Simulation summary

| Compound | System | Functional | C_Q(⁶⁹Ga) [MHz] | net spin within the atom's Voronoi cell [electrons] |
|---|---|---|---|---|
| wurtzite GaN | iron atom occupying a gallium lattice site complexed with the nitrogen self-interstitial (Fe_Ga–N_i), charge 0, spin 2, about Cs symmetry, nucleus: Ga with 4 N at 1.92 to 1.93 Å, 3.34 Å from the atom with the most spin, mean of 2 alike | DD-PBE0 on HSE06 geometries | 18.0 | 0.007 |
| β-Ga2O3 | fluorine atom occupying an oxygen lattice site complexed with a zinc atom occupying a gallium lattice site (F_O–Zn_Ga), charge +1, spin 1/2, on the Ga site with 4 O at a mean 1.84 Å and the O site with 3 Ga at a mean 1.91 Å, about C1 symmetry, nucleus: Ga with 4 O at 1.82 to 1.88 Å, 3.21 Å from the atom with the most spin | PBEsol on HSE06 geometries | 19.7 | -0.002 |